Relaxed structures from a DFT study of these cases, among others:
- tricarbonyl(trimethylenemethane)ruthenium adsorbed on a full inhibitor layer of ethanol (bound by EtOH + OH* → C2H5O* + H2O; 5.7 per nm²) on wurtzite CoO(0001) with 5.7 bridging OH per nm² (a model of cobalt's native oxide)
- the reaction Ru(tmm)(CO)3 → C7H5O3Ru* + H* (by C-H scission; Ru(tmm)(CO)3 = tricarbonyl(trimethylenemethane)ruthenium) at a full inhibitor layer of ethanol (bound by EtOH + OH* → C2H5O* + H2O; 5.7 per nm²) on wurtzite CoO(0001) with 5.7 bridging OH per nm² (a model of cobalt's native oxide)
- the reaction [C2H5O]* + Ru(tmm)(CO)3 → [C2H5O]Ru(tmm)(CO)2* + CO (Ru(tmm)(CO)3 = tricarbonyl(trimethylenemethane)ruthenium) at a full inhibitor layer of ethanol (bound by EtOH + OH* → C2H5O* + H2O; 5.7 per nm²) on wurtzite CoO(0001) with 5.7 bridging OH per nm² (a model of cobalt's native oxide)
- the reaction Ru(tmm)(CO)3 → Ru(tmm)(CO)2* + CO (Ru(tmm)(CO)3 = tricarbonyl(trimethylenemethane)ruthenium) at a full inhibitor layer of ethanol (bound by EtOH + OH* → C2H5O* + H2O; 5.7 per nm²) on wurtzite CoO(0001) with 5.7 bridging OH per nm² (a model of cobalt's native oxide)
- tricarbonyl(trimethylenemethane)ruthenium adsorbed on a full inhibitor layer of ethanol (bound by EtOH + OH* → C2H5O* + H2O; 5.7 per nm²), less one molecule per cell, on wurtzite CoO(0001) with 5.7 bridging OH per nm² (a model of cobalt's native oxide)
- the reaction Ru(tmm)(CO)3 → C7H5O3Ru* + H* (by C-H scission, and then H2O leaves to the gas; Ru(tmm)(CO)3 = tricarbonyl(trimethylenemethane)ruthenium) at a full inhibitor layer of ethanol (bound by EtOH + OH* → C2H5O* + H2O; 5.7 per nm²), less one molecule per cell, on wurtzite CoO(0001) with 5.7 bridging OH per nm² (a model of cobalt's native oxide)
- the reaction Ru(tmm)(CO)3 → Ru(tmm)(CO)2* + CO (Ru(tmm)(CO)3 = tricarbonyl(trimethylenemethane)ruthenium) at a full inhibitor layer of ethanol (bound by EtOH + OH* → C2H5O* + H2O; 5.7 per nm²), less one molecule per cell, on wurtzite CoO(0001) with 5.7 bridging OH per nm² (a model of cobalt's native oxide)
- the reaction O-H* + Ru(tmm)(CO)3 → O-Ru(CO)3(tmm·H)* (Ru(tmm)(CO)3 = tricarbonyl(trimethylenemethane)ruthenium) at a full inhibitor layer of ethanol (bound by EtOH + OH* → C2H5O* + H2O; 5.7 per nm²), less one molecule per cell, on wurtzite CoO(0001) with 5.7 bridging OH per nm² (a model of cobalt's native oxide)

They can include metastable forms and reference structures, such as a clean host or a free molecule. Learned potentials proposed many of the starting structures, and made any amorphous part.

A slab (C23Co48H54O59Ru), relaxed in r2SCAN+rVV10 with the first 40 atoms held:
185
Lattice="12.7368 0 0 -6.3684 11.0304 0 0 0 30" pbc="T T F"
H 1.754 0.906 6
H 8.122 0.905 6.001
H 0.161 3.662 6
H 6.529 3.664 6.001
H -1.429 6.42 6.001
H 4.937 6.42 6
H -3.023 9.176 6.001
H 3.343 9.177 6.001
O 1.616 0.841 6.953
O 7.983 0.842 6.953
O 4.662 0.851 7.036
O 11.029 0.853 7.035
O 0.023 3.599 6.952
O 3.07 3.609 7.035
O 6.391 3.6 6.953
O 9.437 3.61 7.036
O -1.568 6.356 6.953
O 1.477 6.366 7.035
O 4.799 6.357 6.953
O 7.845 6.368 7.035
O -3.161 9.113 6.953
O -0.115 9.124 7.035
O 3.206 9.114 6.953
O 6.253 9.125 7.036
Co -0.131 1.685 7.573
Co 6.237 1.686 7.574
Co -1.722 4.443 7.574
Co 4.645 4.444 7.575
Co -3.314 7.199 7.574
Co 3.053 7.201 7.575
Co -4.906 9.958 7.574
Co 1.461 9.959 7.574
Co 3.227 1.888 7.74
Co 9.595 1.89 7.74
Co 1.635 4.645 7.739
Co 8.002 4.647 7.74
Co 0.044 7.403 7.741
Co 6.411 7.405 7.74
Co -1.549 10.16 7.74
Co 4.818 10.162 7.739
O 6.337 1.756 9.535
O -0.069 1.889 9.522
O 4.737 4.507 9.519
O -3.176 7.357 9.548
O 3.191 7.379 9.484
O -4.826 10.129 9.521
O 1.552 10.114 9.53
O -1.641 4.575 9.556
O 9.529 1.802 9.688
O 3.141 1.88 9.731
O 1.574 4.568 9.681
O 7.879 4.574 9.689
O -0.063 7.329 9.69
O 6.383 7.316 9.656
O -1.581 10.047 9.74
O 4.797 10.148 9.653
Co 4.693 0.873 9.982
Co 4.747 6.374 10.088
Co 1.456 0.935 10.22
Co 6.288 3.584 10.247
Co 1.607 6.451 10.224
Co -3.287 9.181 10.228
Co 3.186 9.216 10.162
Co 7.923 0.897 10.284
Co -0.054 3.676 10.318
Co 9.512 3.658 10.302
Co -1.65 6.379 10.326
Co 7.984 6.442 10.325
Co 6.343 9.172 10.297
Co 11.162 0.938 10.394
Co 3.161 3.74 10.43
Co 0.059 9.153 10.373
O 4.759 6.211 11.988
O 1.491 0.956 12.122
O 1.69 6.53 12.122
O 3.251 9.203 12.065
O 7.884 0.99 12.235
O 6.26 3.397 12.18
O 6.19 8.984 12.204
O -3.398 9.317 12.181
O 11.239 0.86 12.287
O 9.34 3.638 12.253
O 0.036 3.694 12.252
O -1.627 6.296 12.305
O 8.027 6.535 12.277
O 0.081 9.196 12.346
O 3.144 3.799 12.401
Co 3.341 7.377 12.611
Co 7.761 4.621 12.674
Co -5.099 10.166 12.667
Co 1.744 10.17 12.748
Co -1.671 4.401 12.839
Co -3.125 7.463 12.83
Co 4.845 4.54 12.885
Co -1.656 9.859 12.887
Co 9.619 1.738 12.984
Co 2.861 1.987 12.966
Co 6.188 7.2 12.953
Co 0.016 7.264 12.979
Co 1.463 4.764 13.087
Co 6.395 1.764 13.186
Co 4.758 10.042 13.243
Co -0.045 1.863 13.291
O 4.468 0.779 13.388
O 6.424 5.352 14.026
O 11.047 2.818 14.183
O 4.542 7.751 14.248
O -1.852 8.293 14.192
O 3.077 10.821 14.178
H 4.667 0.833 14.344
O 1.548 2.63 14.343
O 6.457 10.641 14.303
O 0.791 6.158 14.397
H 9.034 5.792 14.806
H 1.874 8.557 14.835
H 7.049 8.8 15.008
H 4.377 5.848 15.055
H 2.924 6.819 15.146
C 6.729 1.714 15.175
H 8.385 4.194 15.227
C 4.014 6.872 15.245
H 9.412 2.177 15.287
C 6.934 5.743 15.298
C -5.644 9.862 15.31
H 0.781 9.871 15.329
H -4.578 10.133 15.346
H 7.677 1.203 15.355
C 10.406 2.633 15.444
H -1.601 5.501 15.398
H 6.895 6.837 15.39
H -2.571 9.845 15.354
H 4.489 3.13 15.55
C 8.346 5.254 15.469
C -2.048 8.884 15.473
C 2.873 10.342 15.503
H 2.891 1.676 15.577
C 1.914 2.177 15.641
H -0.415 4.225 15.647
C 1.724 9.365 15.558
C 0.384 6.189 15.747
H 11.484 0.84 15.848
H 3.79 9.856 15.841
H 10.218 3.599 15.911
H -1.068 9.119 15.908
H 1.208 1.412 15.975
C -0.729 5.209 15.988
H 0.06 7.206 15.998
H -3.835 7.828 16.031
C 6.538 2.747 16.132
H 6.3 5.345 16.089
H 9.051 0.147 16.189
H 2.566 4.136 16.246
C 11.215 1.759 16.363
C 5.202 3.223 16.363
H 1.244 5.962 16.393
C -2.838 8.023 16.428
H 8.702 5.386 16.493
H 1.634 8.908 16.545
H -2.339 7.072 16.6
H -0.606 2.266 16.666
C 2.014 3.29 16.663
C 4.338 7.24 16.683
H 5.472 9.751 16.744
C 6.536 9.973 16.717
H 5.406 7.378 16.844
H 1.036 3.646 16.976
H 5.032 4.059 17.032
H -1.017 5.154 17.042
H 3.828 8.152 16.993
H -6.036 10.959 17.147
H 10.655 1.506 17.268
H 8.322 2.313 17.305
C 7.34 2.771 17.326
H 3.994 6.436 17.341
C 3.989 0.428 17.375
Ru 5.659 1.354 17.444
H -2.95 8.531 17.387
H 7.05 9.25 17.355
H 2.547 2.941 17.551
O -3.403 10.977 17.578
H 7.232 3.608 18.008
C 0.297 10.897 18.124
O 0.891 10.056 18.627
C 5.218 2.046 19.136
O 4.968 2.507 20.155

A slab (C21Co48H50O59Ru), relaxed in r2SCAN+rVV10 with the first 40 atoms held:
179
Lattice="12.7368 0 0 -6.3684 11.0304 0 0 0 30" pbc="T T F"
H 1.754 0.906 6
H 8.122 0.905 6.001
H 0.161 3.662 6
H 6.529 3.664 6.001
H -1.429 6.42 6.001
H 4.937 6.42 6
H -3.023 9.176 6.001
H 3.343 9.177 6.001
O 1.616 0.841 6.953
O 7.983 0.842 6.953
O 4.662 0.851 7.036
O 11.029 0.853 7.035
O 0.023 3.599 6.952
O 3.07 3.609 7.035
O 6.391 3.6 6.953
O 9.437 3.61 7.036
O -1.568 6.356 6.953
O 1.477 6.366 7.035
O 4.799 6.357 6.953
O 7.845 6.368 7.035
O -3.161 9.113 6.953
O -0.115 9.124 7.035
O 3.206 9.114 6.953
O 6.253 9.125 7.036
Co -0.131 1.685 7.573
Co 6.237 1.686 7.574
Co -1.722 4.443 7.574
Co 4.645 4.444 7.575
Co -3.314 7.199 7.574
Co 3.053 7.201 7.575
Co -4.906 9.958 7.574
Co 1.461 9.959 7.574
Co 3.227 1.888 7.74
Co 9.595 1.89 7.74
Co 1.635 4.645 7.739
Co 8.002 4.647 7.74
Co 0.044 7.403 7.741
Co 6.411 7.405 7.74
Co -1.549 10.16 7.74
Co 4.818 10.162 7.739
O 6.294 1.808 9.516
O -0.071 1.854 9.514
O -1.646 4.558 9.53
O 4.759 4.598 9.51
O 3.126 7.327 9.521
O -3.187 7.353 9.509
O -4.84 10.145 9.536
O 1.517 10.132 9.541
O 3.132 1.839 9.694
O 9.524 1.859 9.692
O 1.607 4.616 9.689
O 7.969 4.618 9.699
O 0.018 7.368 9.716
O 6.38 7.388 9.688
O -1.572 10.093 9.693
O 4.773 10.057 9.672
Co 6.332 3.659 10.125
Co 4.742 6.442 10.146
Co -3.243 9.199 10.135
Co 3.111 9.172 10.137
Co 1.484 0.943 10.241
Co 7.901 0.931 10.201
Co -0.032 3.687 10.201
Co -1.614 6.396 10.181
Co 4.71 0.903 10.313
Co 11.122 0.891 10.272
Co 3.198 3.697 10.343
Co 7.982 6.485 10.325
Co 9.553 3.691 10.414
Co 1.595 6.438 10.421
Co -0.003 9.198 10.439
Co 6.373 9.215 10.409
O 6.406 3.491 12.077
O 0.076 3.642 12.108
O -1.635 6.255 12.099
O 4.789 6.374 12.068
O -3.243 9.127 12.055
O 3.07 9.121 12.064
O 11.071 0.721 12.193
O 1.427 0.993 12.197
O 7.937 1.019 12.181
O 4.587 0.836 12.325
O 3.3 3.711 12.28
O 7.96 6.53 12.294
O 9.458 3.68 12.386
O 1.615 6.423 12.396
O -0.011 9.212 12.427
O 6.397 9.209 12.383
Co 6.213 1.66 12.464
Co 4.931 4.589 12.732
Co 7.848 4.643 12.743
Co -3.093 7.338 12.739
Co -4.721 10.191 12.738
Co -0.197 1.869 12.776
Co 3.253 7.342 12.756
Co 1.627 10.185 12.754
Co -1.51 4.498 12.971
Co -0.121 7.257 13.02
Co 6.282 7.326 13.026
Co 4.625 9.984 13.013
Co 9.584 1.756 13.054
Co 2.978 1.878 13.065
Co 1.598 4.51 13.083
Co -1.789 10.015 13.091
O 11.172 2.618 14.117
O 6.337 5.326 14.071
O -0.106 5.442 14.14
O -1.816 8.121 14.121
O 4.629 8.151 14.093
O -3.404 10.889 14.168
O 2.974 10.915 14.165
O 2.026 3.008 14.469
H 6.897 0.641 15.085
H -0.097 5.357 15.097
H 3.68 4.043 15.191
H 8.661 4.623 15.274
H -4.45 8.696 15.347
H -5.688 9.957 15.326
H 8.077 1.914 15.432
C 6.517 4.904 15.412
H 11.672 0.441 15.541
H 0.413 1.428 15.498
C -1.389 2.568 15.521
C 2.87 3.371 15.539
H 6.298 3.827 15.49
C -1.717 7.819 15.498
H 0.432 7.969 15.543
C 4.647 8.105 15.512
C -3.678 10.711 15.545
C 2.528 10.942 15.508
H 3.708 6.178 15.631
H -1.75 6.73 15.625
C 7.761 0.9 15.708
H 2.584 7.536 15.733
H 8.174 6.232 15.83
C -4.743 9.656 15.786
H 2.196 9.937 15.81
C -0.59 1.348 15.925
H 3.377 2.477 15.937
H -0.862 3.471 15.855
C 7.933 5.166 15.891
H 5.633 7.76 15.856
H 4.509 9.116 15.919
H 2.348 0.63 15.977
H 10.364 2.573 16.016
C 3.572 7.182 16.04
H -2.576 8.229 16.044
H -0.406 9.463 15.991
H 5.803 5.423 16.066
C -0.432 8.373 16.081
H -2.753 10.442 16.072
H 9.727 0.185 16.173
H 1.639 4.972 16.308
C 2.102 4.046 16.662
H 7.436 0.92 16.752
H 8.061 4.838 16.927
H -4.923 9.51 16.856
H -0.501 1.258 17.013
H 1.317 3.385 17.033
H 3.595 7.118 17.131
H -0.322 8.112 17.138
H 2.768 4.301 17.49
O -1.744 5.305 17.806
O 6.68 7.157 18.274
C -2.356 6.031 18.443
O -2.29 9.876 18.636
C 7.727 7.17 18.734
C -2.684 8.853 18.964
Ru -3.321 7.178 19.634
H 9.528 4.71 21.069
C 8.911 5.597 21.14
H 7.848 5.429 21.255
H -1.22 6.156 21.274
C -1.881 7.011 21.342
H -1.419 7.95 21.62
C -4.088 7.953 21.59
C -3.255 6.793 21.675
H 7.579 7.837 21.719
H -3.676 8.913 21.871

A slab (C21Co48H50O59Ru), relaxed in r2SCAN+rVV10 with the first 40 atoms held:
179
Lattice="12.7368 0 0 -6.3684 11.0304 0 0 0 30" pbc="T T F"
H 1.754 0.906 6
H 8.122 0.905 6.001
H 0.161 3.662 6
H 6.529 3.664 6.001
H -1.429 6.42 6.001
H 4.937 6.42 6
H -3.023 9.176 6.001
H 3.343 9.177 6.001
O 1.616 0.841 6.953
O 7.983 0.842 6.953
O 4.662 0.851 7.036
O 11.029 0.853 7.035
O 0.023 3.599 6.952
O 3.07 3.609 7.035
O 6.391 3.6 6.953
O 9.437 3.61 7.036
O -1.568 6.356 6.953
O 1.477 6.366 7.035
O 4.799 6.357 6.953
O 7.845 6.368 7.035
O -3.161 9.113 6.953
O -0.115 9.124 7.035
O 3.206 9.114 6.953
O 6.253 9.125 7.036
Co -0.131 1.685 7.573
Co 6.237 1.686 7.574
Co -1.722 4.443 7.574
Co 4.645 4.444 7.575
Co -3.314 7.199 7.574
Co 3.053 7.201 7.575
Co -4.906 9.958 7.574
Co 1.461 9.959 7.574
Co 3.227 1.888 7.74
Co 9.595 1.89 7.74
Co 1.635 4.645 7.739
Co 8.002 4.647 7.74
Co 0.044 7.403 7.741
Co 6.411 7.405 7.74
Co -1.549 10.16 7.74
Co 4.818 10.162 7.739
O 6.293 1.807 9.516
O -0.072 1.857 9.513
O -1.645 4.557 9.531
O 4.76 4.598 9.51
O 3.126 7.327 9.521
O -3.188 7.35 9.51
O -4.841 10.145 9.535
O 1.517 10.129 9.541
O 3.133 1.839 9.694
O 9.523 1.861 9.692
O 1.608 4.616 9.689
O 7.968 4.619 9.699
O 0.017 7.366 9.716
O 6.381 7.389 9.688
O -1.572 10.091 9.693
O 4.772 10.059 9.672
Co 6.333 3.658 10.126
Co 4.744 6.442 10.143
Co -3.244 9.197 10.132
Co 3.112 9.172 10.137
Co 1.484 0.943 10.235
Co 7.9 0.93 10.198
Co -0.031 3.69 10.205
Co -1.614 6.395 10.183
Co 4.71 0.901 10.314
Co 11.121 0.893 10.27
Co 3.198 3.697 10.343
Co 7.981 6.485 10.329
Co 9.551 3.692 10.415
Co 1.595 6.438 10.422
Co -0.003 9.196 10.44
Co 6.371 9.217 10.41
O 6.409 3.493 12.078
O 0.08 3.649 12.114
O -1.634 6.254 12.101
O 4.792 6.371 12.067
O -3.248 9.124 12.05
O 3.074 9.119 12.064
O 11.072 0.725 12.19
O 1.426 0.99 12.191
O 7.935 1.018 12.178
O 4.589 0.829 12.328
O 3.3 3.712 12.278
O 7.954 6.529 12.299
O 9.457 3.683 12.388
O 1.616 6.421 12.396
O -0.008 9.21 12.427
O 6.39 9.211 12.383
Co 6.211 1.664 12.464
Co 4.932 4.586 12.733
Co -3.096 7.336 12.736
Co 3.257 7.339 12.75
Co -4.725 10.189 12.735
Co 1.629 10.184 12.75
Co -0.195 1.87 12.766
Co 7.848 4.644 12.755
Co 9.58 1.76 13.049
Co -1.509 4.504 12.977
Co -0.118 7.256 13.028
Co 6.277 7.329 13.025
Co 4.622 9.99 13.016
Co 2.98 1.872 13.052
Co 1.601 4.511 13.096
Co -1.794 10.007 13.091
O 11.175 2.627 14.106
O 6.336 5.321 14.076
O -1.812 8.116 14.11
O 4.626 8.147 14.101
O -0.101 5.449 14.154
O -3.412 10.879 14.173
O 2.978 10.919 14.162
O 2.039 2.991 14.465
H 6.902 0.668 15.032
H -0.098 5.397 15.113
H 3.709 4.005 15.182
H -4.485 8.703 15.316
H -5.73 9.956 15.302
H 8.082 1.925 15.437
H 8.665 4.809 15.354
C 6.504 4.922 15.424
H 11.633 0.439 15.499
H 0.389 1.406 15.502
C -1.397 2.569 15.509
C 2.904 3.327 15.527
H 6.363 3.833 15.505
C -1.731 7.875 15.502
C 4.612 8.088 15.519
C -3.723 10.715 15.544
C 2.513 10.944 15.5
H 3.644 6.172 15.586
H 0.416 8.047 15.607
C 7.749 0.909 15.685
H -1.743 6.793 15.681
H 2.536 7.544 15.694
H -0.85 3.461 15.845
C -4.787 9.655 15.766
H 2.171 9.941 15.793
C -0.622 1.332 15.909
H 3.414 2.424 15.899
C 7.88 5.297 15.945
H 8.037 6.378 15.879
H 5.587 7.73 15.883
H 4.474 9.096 15.932
H -0.45 9.566 15.88
H 2.287 0.637 15.955
H 10.353 2.59 15.997
H 5.73 5.388 16.05
C 3.514 7.171 16.011
H -2.607 8.291 16.012
C -0.47 8.489 16.075
H -2.811 10.456 16.101
H 9.701 0.182 16.179
H 1.695 4.918 16.343
H 7.398 0.914 16.72
C 2.147 3.978 16.669
H -4.972 9.492 16.833
H -0.555 1.218 16.995
H 1.35 3.312 17.006
H 8.001 4.991 16.988
H 3.513 7.086 17.102
H -0.399 8.328 17.153
H 2.808 4.194 17.514
O -0.622 5.55 17.639
C -0.837 4.758 18.438
O 9.317 1.911 18.508
C 10.168 2.517 18.975
O 1.115 1.6 19.399
C 0.239 2.323 19.537
Ru -1.209 3.534 19.856
H -2.475 5.94 20.734
C -2.578 4.895 20.998
H 9.146 4.524 21.086
H -0.063 5.76 21.224
C -0.22 4.72 21.478
C -1.547 4.273 21.77
C 11.049 2.86 21.941
H 0.616 4.211 21.943
H 10.055 2.446 22.05
H -0.886 2.31 22.417

A slab (C21Co48H50O59Ru), relaxed in r2SCAN+rVV10 with the first 40 atoms held:
179
Lattice="12.7368 0 0 -6.3684 11.0304 0 0 0 30" pbc="T T F"
H 1.754 0.906 6
H 8.122 0.905 6.001
H 0.161 3.662 6
H 6.529 3.664 6.001
H -1.429 6.42 6.001
H 4.937 6.42 6
H -3.023 9.176 6.001
H 3.343 9.177 6.001
O 1.616 0.841 6.953
O 7.983 0.842 6.953
O 4.662 0.851 7.036
O 11.029 0.853 7.035
O 0.023 3.599 6.952
O 3.07 3.609 7.035
O 6.391 3.6 6.953
O 9.437 3.61 7.036
O -1.568 6.356 6.953
O 1.477 6.366 7.035
O 4.799 6.357 6.953
O 7.845 6.368 7.035
O -3.161 9.113 6.953
O -0.115 9.124 7.035
O 3.206 9.114 6.953
O 6.253 9.125 7.036
Co -0.131 1.685 7.573
Co 6.237 1.686 7.574
Co -1.722 4.443 7.574
Co 4.645 4.444 7.575
Co -3.314 7.199 7.574
Co 3.053 7.201 7.575
Co -4.906 9.958 7.574
Co 1.461 9.959 7.574
Co 3.227 1.888 7.74
Co 9.595 1.89 7.74
Co 1.635 4.645 7.739
Co 8.002 4.647 7.74
Co 0.044 7.403 7.741
Co 6.411 7.405 7.74
Co -1.549 10.16 7.74
Co 4.818 10.162 7.739
O 6.312 1.8 9.518
O -0.071 1.854 9.514
O -1.651 4.57 9.524
O 4.727 4.58 9.522
O -3.189 7.339 9.512
O 3.152 7.357 9.505
O -4.836 10.13 9.527
O 1.52 10.135 9.543
O 9.57 1.839 9.7
O 3.164 1.85 9.698
O 1.603 4.596 9.692
O 7.939 4.619 9.688
O -0.008 7.375 9.711
O 6.372 7.389 9.687
O -1.569 10.096 9.694
O 4.788 10.104 9.685
Co 6.313 3.653 10.128
Co 4.743 6.43 10.139
Co -3.238 9.189 10.122
Co 3.132 9.2 10.13
Co 1.503 0.945 10.194
Co 7.928 0.938 10.196
Co -0.053 3.682 10.199
Co -1.623 6.389 10.213
Co 4.729 0.901 10.328
Co 1.602 6.45 10.338
Co 7.973 6.483 10.326
Co 11.163 0.91 10.377
Co 3.181 3.691 10.401
Co 9.535 3.689 10.372
Co 0 9.203 10.438
Co 6.371 9.219 10.408
O -3.237 9.116 12.038
O 1.441 0.958 12.12
O 6.385 3.469 12.079
O -0.014 3.648 12.106
O -1.634 6.25 12.139
O 4.78 6.342 12.061
O 3.095 9.135 12.053
O 8.013 1.039 12.181
O 4.627 0.828 12.349
O 11.184 0.758 12.32
O 9.445 3.707 12.324
O 1.624 6.446 12.287
O 7.947 6.523 12.293
O 3.252 3.682 12.366
O 0.006 9.216 12.435
O 6.369 9.183 12.382
Co 6.272 1.626 12.462
Co 4.911 4.561 12.739
Co 7.833 4.632 12.73
Co -3.105 7.332 12.738
Co 3.254 7.344 12.717
Co -4.74 10.165 12.682
Co 1.648 10.198 12.742
Co 9.657 1.813 13.025
Co -0.065 1.897 12.979
Co -1.53 4.498 13.037
Co 1.508 4.558 12.977
Co -0.095 7.257 12.976
Co 6.263 7.304 13.023
Co 2.977 1.8 13.063
Co -1.78 9.993 13.088
Co 4.626 9.984 13.062
O 6.328 5.304 14.071
O -1.838 8.12 14.114
O 4.599 8.116 14.098
O -3.445 10.855 14.136
O 11.03 2.784 14.21
O 0.035 5.503 14.158
O 2.956 10.875 14.185
O 1.583 2.743 14.253
H 6.827 0.564 15.014
H 3.906 3.839 15.07
H -0.019 5.444 15.115
H 8.692 4.672 15.249
H -4.495 8.623 15.219
H 6.992 9.873 15.263
H 11.312 0.413 15.379
H 0.168 1.177 15.397
C 6.54 4.877 15.405
H 7.996 1.811 15.47
H 6.365 3.792 15.474
H 3.664 6.037 15.493
C -1.743 7.788 15.481
C 4.568 7.989 15.512
C -3.731 10.629 15.503
C 2.436 10.837 15.499
H 3.863 2.156 15.623
C 11.258 2.558 15.589
C 1.928 3.13 15.569
H -1.732 6.694 15.581
H 2.509 7.366 15.64
H 0.395 8.033 15.566
C 7.662 0.791 15.689
C -4.793 9.561 15.702
H 2.086 9.821 15.734
C 11.905 1.206 15.838
C 3.432 3.151 15.779
H 1.525 4.132 15.784
H 8.153 6.26 15.823
C 7.95 5.186 15.875
H 5.549 7.648 15.872
H 2.288 0.529 15.97
H -0.832 3.353 15.984
C 3.496 7.014 15.953
H -2.628 8.141 16.028
H 4.39 8.973 15.968
H -0.514 9.474 16.042
H -2.811 10.344 16.03
H 10.304 2.625 16.134
H 5.814 5.359 16.073
C -0.493 8.382 16.102
H 9.59 0.044 16.229
H 1.472 2.451 16.304
H 7.286 0.763 16.716
H 3.686 3.48 16.791
H -4.963 9.365 16.766
H 11.999 0.999 16.909
H 8.095 4.852 16.906
H 3.494 6.89 17.04
H -0.391 8.098 17.153
O -1.77 5.348 17.809
O 6.618 7.095 18.308
C -2.391 6.064 18.449
O -2.416 9.91 18.606
C 7.668 7.139 18.759
C -2.782 8.881 18.948
Ru -3.37 7.197 19.64
H 9.556 4.75 21.099
C 8.918 5.622 21.169
H 7.861 5.429 21.302
H -1.225 6.245 21.266
C -1.906 7.084 21.332
C -4.132 7.975 21.598
H -1.464 8.037 21.593
C -3.27 6.838 21.685
H 7.54 7.835 21.741
H -3.74 8.948 21.865

A slab (C14Co48H44O56), relaxed in r2SCAN+rVV10 with the first 40 atoms held:
162
Lattice="12.7368 0 0 -6.3684 11.0304 0 0 0 25" pbc="T T F"
H 1.754 0.906 6.001
H 8.122 0.905 6.001
H 0.161 3.662 6
H 6.529 3.664 6.001
H -1.429 6.42 6.001
H 4.937 6.42 6.001
H -3.023 9.176 6.001
H 3.343 9.177 6.001
O 1.616 0.841 6.953
O 7.983 0.842 6.953
O 4.662 0.851 7.036
O 11.029 0.853 7.035
O 0.023 3.599 6.952
O 3.07 3.609 7.035
O 6.391 3.6 6.953
O 9.437 3.61 7.036
O -1.568 6.356 6.953
O 1.477 6.366 7.035
O 4.799 6.357 6.953
O 7.845 6.368 7.035
O -3.161 9.113 6.953
O -0.115 9.124 7.035
O 3.206 9.114 6.953
O 6.253 9.125 7.036
Co -0.131 1.685 7.573
Co 6.237 1.686 7.574
Co -1.722 4.443 7.574
Co 4.645 4.444 7.574
Co -3.314 7.199 7.574
Co 3.053 7.201 7.574
Co -4.906 9.958 7.574
Co 1.461 9.959 7.574
Co 3.227 1.888 7.74
Co 9.595 1.89 7.74
Co 1.635 4.645 7.739
Co 8.002 4.647 7.74
Co 0.044 7.403 7.741
Co 6.411 7.405 7.739
Co -1.549 10.16 7.74
Co 4.818 10.162 7.739
O 6.31 1.802 9.519
O -0.071 1.855 9.514
O -1.652 4.569 9.525
O 4.727 4.581 9.521
O -3.189 7.341 9.512
O 3.153 7.359 9.505
O -4.836 10.131 9.528
O 1.518 10.135 9.543
O 3.162 1.849 9.698
O 9.568 1.839 9.7
O 1.603 4.596 9.69
O 7.939 4.619 9.689
O -0.009 7.375 9.711
O 6.373 7.39 9.687
O -1.569 10.096 9.694
O 4.789 10.102 9.685
Co 6.313 3.655 10.13
Co 4.744 6.432 10.138
Co -3.238 9.189 10.124
Co 3.131 9.202 10.13
Co 1.502 0.946 10.197
Co 7.926 0.939 10.194
Co -0.053 3.683 10.199
Co -1.623 6.389 10.212
Co 4.728 0.9 10.328
Co 1.602 6.451 10.335
Co 7.974 6.484 10.325
Co 11.162 0.91 10.373
Co 3.181 3.69 10.398
Co 9.534 3.688 10.375
Co 0 9.203 10.44
Co 6.372 9.218 10.41
O -3.238 9.114 12.042
O 1.437 0.961 12.125
O 6.383 3.474 12.083
O -0.01 3.653 12.107
O -1.636 6.251 12.138
O 4.778 6.347 12.059
O 3.092 9.142 12.053
O 8.007 1.043 12.178
O 4.625 0.826 12.35
O 11.183 0.758 12.315
O 9.445 3.704 12.328
O 1.625 6.447 12.283
O 7.949 6.521 12.291
O 3.254 3.681 12.362
O 0.006 9.216 12.437
O 6.372 9.181 12.385
Co 6.267 1.63 12.46
Co 4.908 4.566 12.739
Co 7.833 4.633 12.731
Co -3.107 7.329 12.745
Co 3.253 7.349 12.712
Co -4.738 10.167 12.682
Co 1.645 10.204 12.741
Co 9.656 1.809 13.028
Co -0.07 1.901 12.976
Co -1.53 4.5 13.033
Co 1.514 4.561 12.976
Co -0.095 7.255 12.978
Co 6.264 7.301 13.028
Co 2.977 1.802 13.065
Co -1.779 9.989 13.092
Co 4.628 9.986 13.058
O 6.32 5.321 14.067
O -1.837 8.11 14.116
O 4.593 8.123 14.099
O -3.442 10.86 14.142
O 11.044 2.782 14.207
O 0.038 5.512 14.158
O 2.958 10.895 14.181
O 1.595 2.758 14.257
H 6.833 0.613 14.999
H 3.939 3.831 15.071
H -0.013 5.467 15.116
H -4.496 8.642 15.179
H 6.972 9.871 15.242
H 8.697 4.922 15.31
H 11.334 0.418 15.387
H 0.183 1.194 15.4
H 8.007 1.861 15.437
C 6.539 4.964 15.42
H 6.448 3.872 15.531
H 3.623 6.047 15.483
C -1.733 7.842 15.498
C 4.52 8.005 15.511
C -3.76 10.645 15.504
C 2.437 10.883 15.496
H 3.87 2.147 15.617
C -1.472 2.563 15.587
C 1.95 3.149 15.568
H 2.461 7.375 15.566
H 0.402 8.125 15.583
C 7.669 0.845 15.67
H -1.694 6.754 15.656
C -4.812 9.563 15.682
H 2.082 9.872 15.749
C 11.921 1.217 15.843
C 3.455 3.148 15.777
H 1.563 4.16 15.777
H 8.023 6.494 15.767
C 7.908 5.414 15.893
C 3.436 7.03 15.924
H 5.491 7.669 15.904
H -0.535 9.581 15.929
H 2.235 0.546 15.95
H -0.831 3.363 15.983
H -2.625 8.199 16.028
H 4.326 8.99 15.956
H 10.307 2.622 16.126
H 5.761 5.412 16.053
C -0.498 8.499 16.081
H -2.851 10.375 16.06
H 9.593 0.097 16.222
H 1.484 2.484 16.31
H 7.293 0.833 16.698
H -4.981 9.34 16.74
H 3.714 3.469 16.79
H 12.018 1.015 16.914
H 8.062 5.168 16.947
H 3.387 6.92 17.011
H -0.405 8.303 17.153
